DFT results

SrCaHg2O4 (R-3m) by DFT (LDA) => cell volume per atom 17.6 Å³ per atom